Computed values

formula  space group  system  theory  result
ordered Ti0.5Hf0.5Zn2  F-43m  -  PBEsol  density of states within about 0.2 eV of the Fermi level 0.720 states/eV per atom; spin polarisation near the Fermi level -26.43 %; largest spin moment on one atom 1.102 μB
ordered PbGe0.25Sn0.75  Cm  -  HSE06  density of states within about 0.2 eV of the Fermi level 0.123 states/eV per atom
BaMgAl  I4/mmm  +2% [110] uniaxial strain, lateral dimensions fixed  HSEsol  density of states within about 0.2 eV of the Fermi level 0.572 states/eV per atom; energy relative to the unstrained cell 2.201 meV/atom; uniaxial stress, positive in tension 1.055 GPa
Ta3Al5  Cmmm  -  HSE06  density of states within about 0.2 eV of the Fermi level 0.374 states/eV per atom
ZrWTi2Si4  Pm  -  AM05  density of states within about 0.2 eV of the Fermi level 0.569 states/eV per atom
Nb3W2Mo  Amm2  -  LDA  density of states within about 0.2 eV of the Fermi level 0.591 states/eV per atom
FeGa2Si  P63/mmc  -  LDA  density of states within about 0.2 eV of the Fermi level 0.410 states/eV per atom
TiIrRhGa  I-4m2  -  LDA  density of states within about 0.2 eV of the Fermi level 0.272 states/eV per atom; mean Fermi velocity 6.552 10⁵ m/s
Nb2B3  Imm2  -  AM05  density of states within about 0.2 eV of the Fermi level 0.485 states/eV per atom
Pd2Ge  I4/mmm  -  MS0  density of states within about 0.2 eV of the Fermi level 0.299 states/eV per atom; mean Fermi velocity 8.959 10⁵ m/s; energy relative to the P-62m structure 86.11 meV/atom
AgAu2Al  Cm  constrained to the MgAu2Al lattice  PBEsol  density of states within about 0.2 eV of the Fermi level 0.302 states/eV per atom; mean Fermi velocity 9.752 10⁵ m/s; Drude plasma energy (mean over directions) 7.297 eV; resistivity times mean free path, ρλ (mean over directions) 10.15 10⁻¹⁶ Ω m²
ZrPd3Si2  P6/mmm  -  AM05  density of states within about 0.2 eV of the Fermi level 0.999 states/eV per atom
L12 Pt3Cd  -  -  MS-B86bl  density of states within about 0.2 eV of the Fermi level 0.894 states/eV per atom; mean Fermi velocity 4.445 10⁵ m/s
LaCoSn5  P4/mmm  -  WC  density of states within about 0.2 eV of the Fermi level 0.588 states/eV per atom
PdCo8  I4/mmm  -  vdW-DF2  density of states within about 0.2 eV of the Fermi level 1.163 states/eV per atom; spin polarisation near the Fermi level -75.13 %; largest spin moment on one atom 1.716 μB
CaNi2Si  P63/mmc  -  HSE06  density of states within about 0.2 eV of the Fermi level 0.400 states/eV per atom
CuGeP2  I-42d  +2% biaxial strain in the (001) plane  HSE06  density of states within about 0.2 eV of the Fermi level 0.415 states/eV per atom; energy relative to the unstrained cell 3.128 meV/atom; mean in-plane stress, positive in tension 1.609 GPa
Cr3Si-type Nb3Sb  -  -  r2SCAN+SOC  density of states within about 0.2 eV of the Fermi level 0.538 states/eV per atom
Sc2SbSe  P4/mmm  -  r²SCAN  density of states within about 0.2 eV of the Fermi level 0.464 states/eV per atom; mean Fermi velocity 5.469 10⁵ m/s; Drude plasma energy (mean over directions) 4.155 eV; Drude plasma energy (in the basal plane) 4.075 eV; Drude plasma energy (along c) 4.312 eV; resistivity times mean free path, ρλ (mean over directions) 16.96 10⁻¹⁶ Ω m²
Nb3Co4Zn  R-3m  on the lattice of Cr3Co4Zn  r2SCAN+rVV10  density of states within about 0.2 eV of the Fermi level 0.922 states/eV per atom
ScLa2Ga3  P4/mmm  -  HSE06  density of states within about 0.2 eV of the Fermi level 0.409 states/eV per atom; shear modulus (Hill average) 38.24 GPa; Young's modulus (Hill average) 95.37 GPa; elastic constant C11 89.91 GPa; elastic constant C12 51.35 GPa; elastic constant C13 43.47 GPa
zirconium monosulfide  P4/nmm  biaxially strained by -1% in the (001) plane  PBEsol  density of states within about 0.2 eV of the Fermi level 0.667 states/eV per atom; mean Fermi velocity 4.852 10⁵ m/s; energy relative to the unstrained cell 3.676 meV/atom; mean in-plane stress, positive in tension -3.393 GPa
Nb2B  R3m  -  r2SCAN+SOC  density of states within about 0.2 eV of the Fermi level 0.669 states/eV per atom
W2Co3Al  Cmmm  -  rSCAN  density of states within about 0.2 eV of the Fermi level 0.655 states/eV per atom